{"formula": "Si₃H₈* → SiH₃SiHSiH₃* + H* on Si-terminated NbSi₂(101̄2) with 13.7 Si/nm² preadsorbed", "case": "1.53 nm² surface supercell", "xc": "harmonic transition-state theory on RPBE//rev-vdW-DF2", "remark": "the layer has a lower arrangement that the search missed; the reactant is unbound in this method, so this means little", "200 °C forward rate constant, log10(k/s⁻¹)": 4.7, "300 °C forward rate constant, log10(k/s⁻¹)": 5.9, "400 °C forward rate constant, log10(k/s⁻¹)": 6.8}
{"formula": "the aqueous reaction H2O2 + Si(OH)3(OSi(OH)2(NHSiH3)) → SiH3(NH2) + Si(OH)2(OOH)(OSi(OH)3)", "case": "undissociated molecules at 1 mol/L in pure water, no explicit solvent", "xc": "ωB97M-V/C-PCM//B3LYP-D4", "remark": "checked against only a few measurements", "reaction Gibbs energy ΔrG at 25 °C [kJ mol⁻¹]": -19.9}
{"formula": "hydrolysis of the Si–Ge bond in the SiGe cluster model Si(GeH₃)(OH)₂-GeH₃ by H2O in aqueous solution", "case": "1 M etchant, no further explicit water, direct path not via an adduct", "xc": "r2SCAN-D4/SMD//B3LYP-D4", "remark": "this method missed its lab check", "reactant-complex free energy at 25 °C, referenced to the free reactants [kJ mol⁻¹]": 2.6, "Gibbs energy at 25 °C of the activated complex (forming Si···O, breaking Si···Ge, transfer of H) minus that of the isolated reactants [kJ mol⁻¹]": 123.1, "ΔGPC relative to isolated reactants (T = 25 °C) [kJ mol⁻¹]": -85.9}
{"formula": "monoclinic HfO₂(001)/amorphous SiO₂ stack", "case": "O atom (bonded to 4 Hf at 2.12 to 2.31 Å; 2.5 Å from the defect's centre; 5.2 Å into the monoclinic HfO2 from the interface) at an O vacancy (charge 0; 5.9 Å into the monoclinic HfO2 from the interface) in a stack", "xc": "r2SCAN ΔSCF on HSE06 geometries", "remark": "atoms' shifts narrowly missed their lab check; one small model of the interface", "O 1s core-level shift relative to the mean binding energy inside the defect-free monoclinic HfO₂ [eV]": 0.40}